{"compound": "C11H9F2NO2", "space_group": "P-1", "method": "r2SCAN+rVV10", "Pugh's ratio B/G": 2.14, "longitudinal sound velocity [km/s]": 3.65, "transverse sound velocity [km/s]": 1.96, "average sound velocity [km/s]": 2.19, "ΘD [K]": 310, "κL,min [W/m·K]": 0.95}
{"compound": "FeRu5Ga4", "space_group": "P4/mmm", "method": "r2SCAN meta-GGA", "remark": "metallic, and in good metals electrons carry most of the heat", "Pugh's ratio B/G": 2.14, "longitudinal sound velocity [km/s]": 5.96, "transverse sound velocity [km/s]": 3.20, "average sound velocity [km/s]": 3.57, "ΘD [K]": 448, "κL,min [W/m·K]": 1.2}
{"compound": "Pd6AuIn", "space_group": "P-6m2", "method": "r2SCAN meta-GGA", "remark": "metallic, and in good metals electrons carry most of the heat", "Pugh's ratio B/G": 4.82, "longitudinal sound velocity [km/s]": 4.14, "transverse sound velocity [km/s]": 1.67, "average sound velocity [km/s]": 1.89, "ΘD [K]": 224, "κL,min [W/m·K]": 0.66}
{"compound": "LaY5Se6", "space_group": "C2/m", "method": "r2SCAN meta-GGA", "remark": "metallic, and in good metals electrons carry most of the heat", "Pugh's ratio B/G": 2.37, "longitudinal sound velocity [km/s]": 4.64, "transverse sound velocity [km/s]": 2.41, "average sound velocity [km/s]": 2.70, "ΘD [K]": 276, "κL,min [W/m·K]": 0.62}
{"compound": "ordered VW0.5Mo0.5", "space_group": "F-43m", "method": "r2SCAN meta-GGA", "remark": "metallic, and in good metals electrons carry most of the heat", "Pugh's ratio B/G": 3.83, "longitudinal sound velocity [km/s]": 5.49, "transverse sound velocity [km/s]": 2.42, "average sound velocity [km/s]": 2.73, "ΘD [K]": 333, "κL,min [W/m·K]": 0.97}
{"compound": "Nb14MoSn", "space_group": "P4/mmm", "method": "r2SCAN meta-GGA", "remark": "metallic, and in good metals electrons carry most of the heat", "Pugh's ratio B/G": 6.75, "longitudinal sound velocity [km/s]": 4.91, "transverse sound velocity [km/s]": 1.73, "average sound velocity [km/s]": 1.96, "ΘD [K]": 223, "κL,min [W/m·K]": 0.68}
{"compound": "La12Mn5C15", "space_group": "P-62m", "method": "r2SCAN meta-GGA", "remark": "metallic, and in good metals electrons carry most of the heat", "Pugh's ratio B/G": 1.91, "longitudinal sound velocity [km/s]": 5.14, "transverse sound velocity [km/s]": 2.86, "average sound velocity [km/s]": 3.18, "ΘD [K]": 363, "κL,min [W/m·K]": 0.89}
{"compound": "Ni9O10", "space_group": "P-1", "method": "r2SCAN+U", "Pugh's ratio B/G": 1.93, "longitudinal sound velocity [km/s]": 7.06, "transverse sound velocity [km/s]": 3.91, "average sound velocity [km/s]": 4.36, "ΘD [K]": 614, "κL,min [W/m·K]": 1.9}
{"compound": "Sr5AuZn4", "space_group": "P4/mmm", "method": "r2SCAN meta-GGA", "remark": "metallic, and in good metals electrons carry most of the heat", "Pugh's ratio B/G": 1.68, "longitudinal sound velocity [km/s]": 3.28, "transverse sound velocity [km/s]": 1.89, "average sound velocity [km/s]": 2.10, "ΘD [K]": 204, "κL,min [W/m·K]": 0.42}
{"compound": "MgMnV(PO4)2F2", "space_group": "P1", "method": "r2SCAN+U", "Pugh's ratio B/G": 1.68, "longitudinal sound velocity [km/s]": 6.53, "transverse sound velocity [km/s]": 3.76, "average sound velocity [km/s]": 4.18, "ΘD [K]": 547, "κL,min [W/m·K]": 1.5}
{"compound": "Sc4C2Se", "space_group": "Cmcm", "method": "r2SCAN meta-GGA", "remark": "metallic, and in good metals electrons carry most of the heat", "Pugh's ratio B/G": 1.48, "longitudinal sound velocity [km/s]": 7.27, "transverse sound velocity [km/s]": 4.34, "average sound velocity [km/s]": 4.80, "ΘD [K]": 566, "κL,min [W/m·K]": 1.4}
{"compound": "Rb2PbThSe4", "space_group": "P2/m", "method": "r2SCAN+rVV10", "Pugh's ratio B/G": 1.79, "longitudinal sound velocity [km/s]": 3.30, "transverse sound velocity [km/s]": 1.87, "average sound velocity [km/s]": 2.08, "ΘD [K]": 193, "κL,min [W/m·K]": 0.38}
{"compound": "Ba4SrIn", "space_group": "P4/mmm", "method": "r2SCAN meta-GGA", "remark": "metallic, and in good metals electrons carry most of the heat", "Pugh's ratio B/G": 1.52, "longitudinal sound velocity [km/s]": 2.46, "transverse sound velocity [km/s]": 1.46, "average sound velocity [km/s]": 1.61, "ΘD [K]": 125, "κL,min [W/m·K]": 0.20}
{"compound": "NaSrCoH6", "space_group": "F-43m", "method": "r2SCAN meta-GGA", "Pugh's ratio B/G": 1.54, "longitudinal sound velocity [km/s]": 5.07, "transverse sound velocity [km/s]": 2.99, "average sound velocity [km/s]": 3.31, "ΘD [K]": 450, "κL,min [W/m·K]": 1.3}
{"compound": "YZrFe6B4", "space_group": "Pmmm", "method": "r2SCAN meta-GGA", "remark": "metallic, and in good metals electrons carry most of the heat", "Pugh's ratio B/G": 1.86, "longitudinal sound velocity [km/s]": 6.86, "transverse sound velocity [km/s]": 3.84, "average sound velocity [km/s]": 4.27, "ΘD [K]": 570, "κL,min [W/m·K]": 1.6}
{"compound": "LaScTe3", "space_group": "Pnma", "method": "r2SCAN+rVV10", "Pugh's ratio B/G": 1.99, "longitudinal sound velocity [km/s]": 3.76, "transverse sound velocity [km/s]": 2.06, "average sound velocity [km/s]": 2.30, "ΘD [K]": 217, "κL,min [W/m·K]": 0.44}
{"compound": "LaYCuGa", "space_group": "F-43m", "method": "r2SCAN meta-GGA", "remark": "metallic, and in good metals electrons carry most of the heat", "Pugh's ratio B/G": 2.36, "longitudinal sound velocity [km/s]": 3.98, "transverse sound velocity [km/s]": 2.07, "average sound velocity [km/s]": 2.32, "ΘD [K]": 239, "κL,min [W/m·K]": 0.54}
{"compound": "BaGa2B2O7", "space_group": "Cmcm", "method": "r2SCAN meta-GGA", "Pugh's ratio B/G": 2.54, "longitudinal sound velocity [km/s]": 5.44, "transverse sound velocity [km/s]": 2.77, "average sound velocity [km/s]": 3.10, "ΘD [K]": 399, "κL,min [W/m·K]": 1.1}
{"compound": "Ba3Pt2Zn4", "space_group": "C2/m", "method": "r2SCAN meta-GGA", "remark": "metallic, and in good metals electrons carry most of the heat", "Pugh's ratio B/G": 3.49, "longitudinal sound velocity [km/s]": 2.81, "transverse sound velocity [km/s]": 1.28, "average sound velocity [km/s]": 1.44, "ΘD [K]": 144, "κL,min [W/m·K]": 0.33}
{"compound": "Ni4ZnAl", "space_group": "C2/m", "method": "r2SCAN meta-GGA", "remark": "metallic, and in good metals electrons carry most of the heat", "Pugh's ratio B/G": 2.87, "longitudinal sound velocity [km/s]": 5.84, "transverse sound velocity [km/s]": 2.85, "average sound velocity [km/s]": 3.20, "ΘD [K]": 426, "κL,min [W/m·K]": 1.3}
{"compound": "Mg5Ag3", "space_group": "I4/mcm", "method": "r2SCAN meta-GGA", "remark": "metallic, and in good metals electrons carry most of the heat", "Pugh's ratio B/G": 1.80, "longitudinal sound velocity [km/s]": 4.67, "transverse sound velocity [km/s]": 2.64, "average sound velocity [km/s]": 2.94, "ΘD [K]": 326, "κL,min [W/m·K]": 0.77}
{"compound": "HfPSe", "space_group": "Immm", "method": "r2SCAN meta-GGA", "remark": "metallic, and in good metals electrons carry most of the heat", "Pugh's ratio B/G": 1.46, "longitudinal sound velocity [km/s]": 5.14, "transverse sound velocity [km/s]": 3.07, "average sound velocity [km/s]": 3.40, "ΘD [K]": 380, "κL,min [W/m·K]": 0.89}
{"compound": "TaGeSi", "space_group": "P4/nmm", "method": "r2SCAN meta-GGA", "remark": "metallic, and in good metals electrons carry most of the heat", "Pugh's ratio B/G": 1.41, "longitudinal sound velocity [km/s]": 5.85, "transverse sound velocity [km/s]": 3.53, "average sound velocity [km/s]": 3.90, "ΘD [K]": 461, "κL,min [W/m·K]": 1.1}
{"compound": "Y3Au4Al4", "space_group": "Immm", "method": "r2SCAN meta-GGA", "remark": "metallic, and in good metals electrons carry most of the heat", "Pugh's ratio B/G": 2.17, "longitudinal sound velocity [km/s]": 4.44, "transverse sound velocity [km/s]": 2.37, "average sound velocity [km/s]": 2.65, "ΘD [K]": 290, "κL,min [W/m·K]": 0.69}